At the r2SCAN meta-GGA level, hexagonal YbCuBi [No. 186] shows a per-axis rms displacement of Yb atoms from equilibrium at 0 K of 0.038 Å, a per-axis rms displacement of Cu atoms from equilibrium at 0 K of 0.055 Å and a per-axis rms displacement of Bi atoms from equilibrium at 0 K of 0.033 Å.
At the r²SCAN+U+rVV10 level, monoclinic VO(OH)2 [No. 15] (at T = 600 K) shows a lattice contribution to the thermal conductivity along a within one grain of size 100 nm of 5.2 W/m-K, a lattice contribution to the thermal conductivity along b within one grain of size 100 nm of 8.1 W/m-K and a c-axis κph within one 100 nm crystallite of 9.1 W/m-K.
At the r²SCAN + spin-orbit coupling level, conduction electrons in rhombohedral Bi3InSe6 [No. 160] (remark: The undoped crystal's own electrons and holes change the coefficient by 10 μV/K or more up to 10¹⁹ per cm³ at 600 K and up to 10¹⁹ at 900 K, and the second set's often at heavier doping and lower temperature too. Those values hang on the gap, and on giving electrons and holes the same relaxation time. r2SCAN usually makes a gap too narrow. HSE06 gives these bands a gap of 0.30 eV) shows a thermopower at 900 K for a doping level of 1e+18 cm⁻³ of -117 μV/K, a thermopower at 900 K for a doping level of 1e+19 cm⁻³ of -163 μV/K and a thermopower at 900 K for a doping level of 1e+20 cm⁻³ of -106 μV/K.
At the r²SCAN+rVV10 level, monoclinic BaGeS2 [No. 14] (at T = 600 K) shows a lattice contribution to the thermal conductivity along a within one grain of size 100 nm of 0.61 W/m-K, a lattice contribution to the thermal conductivity along b within one grain of size 100 nm of 0.36 W/m-K and a c-axis κph within one 100 nm crystallite of 0.63 W/m-K.
At the r²SCAN + spin-orbit coupling level, conduction electrons in tetragonal CsNaS [No. 129] shows a (S²σ/τ)_max at T = 300 K of 5.6 ×10¹⁰ W/(m K² s), a (S²σ/τ)_max at T = 600 K of 15 ×10¹⁰ W/(m K² s) and a (S²σ/τ)_max at T = 900 K of 25 ×10¹⁰ W/(m K² s).
At the r²SCAN+rVV10 and r²SCAN level, monoclinic Mg3Te2Se [No. 9] (remark: signs depend on the cell's orientation) shows a piezoelectric modulus d11 of 3.5 pC/N, a piezoelectric modulus d12 of -3.5 pC/N, a piezoelectric modulus d13 of -0.1 pC/N, a piezoelectric modulus d15 of 4.8 pC/N, a piezoelectric modulus d24 of 5.3 pC/N and a piezoelectric modulus d26 of -6.9 pC/N.
According to r2SCAN meta-GGA, tetragonal BaAl2Si2 [No. 139] has an ωp of 2.9 eV, a r.m.s. band velocity at the Fermi level of 0.64 ×10⁶ m/s, a logarithmic moment ωln of the Eliashberg function of 17 meV, an α²F(ω)/ω-weighted RMS phonon energy of 26 meV, an electron-phonon coupling constant λ times mean square phonon energy of 170 meV² and an energy below which phonons contribute 50% of the EPC constant λ of 21 meV.
At the r²SCAN+rVV10 level, tetragonal MgHg3Se4 [No. 121] shows a nearest-neighbour Mg–Se distance of 2.57 Å and a nearest-neighbour Hg–Se distance of 2.66 Å.
According to r2SCAN meta-GGA, BiMgO2F [P4mm] (remark: without LO-TO splitting) has a highest-frequency Γ mode without LO–TO splitting of 576 1/cm.
At the r2SCAN meta-GGA level, TiSnO4 [Cm] shows a root mean square displacement (RMSD) of O along the crystallographic a axis at 298 K of 0.072 Å, a square root of the b-axis mean-square displacement of O at 298 K of 0.076 Å and a root-mean-square displacement of oxygen along the c axis at 298 K of 0.076 Å.
In the lab, Sr5(PO4)3Cl (P63/m) shows a refractive index of 1.65 (at 589 nm, along c). According to HSE06 hybrid DFT, strontium chlorapatite (Sr5(PO4)3Cl) has an ε_inf of 2.76, a RI of 1.66, a linear birefringence of 0.003, an electronic zero-frequency reflectivity R(0) of 0.062 and an optical polarizability of 27.0 Å³ per formula unit.
At the HSE06 + spin-orbit coupling level, conduction electrons in orthorhombic Ca2MgWN4 [No. 31] shows a thermopower at 600 K for a doping level of 1e+18 cm⁻³ of -683 μV/K, a thermopower at 600 K for a doping level of 1e+19 cm⁻³ of -485 μV/K, a thermopower at 600 K for a doping level of 1e+20 cm⁻³ of -288 μV/K and a thermopower at 600 K for a doping level of 1e+21 cm⁻³ of -107 μV/K.